compound & space group & functional & result \\
\hline
Mn2AsPSe8 & P-1 & vdW-DF-cx & mean density of states in a window of roughly ±0.4 eV centred on E_F 0.373 states/eV per atom; spin polarization near E_F -11.72 %; largest local spin magnetic moment μ_spin 2.623 μB \\
B4Al3Sb4As3 & R3m & r2SCAN & mean density of states in a window of roughly ±0.4 eV centred on E_F 0.095 states/eV per atom \\